1. Rh(Me-amd)(CO) adsorbed on Rh(111), Me-amd: N,N'-dimethylacetamidinate: rev-vdW-DF2 Rh-C bond length of the adsorbed species 2.00 Å, C-O bond length of the adsorbed species 1.18 Å